DFT results

With r2SCAN meta-GGA, we obtain for NbVRh [Imma] an absolute value of eQV_zz/h at the vanadium nucleus of 1.60 MHz, a maximum vanadium nuclear quadrupole resonance (NQR) frequency of 0.313 MHz, a Vzz at the Rh nucleus of 4.84 ×10²¹ V/m² and an EFG asymmetry parameter η at the Rh site of 0.24.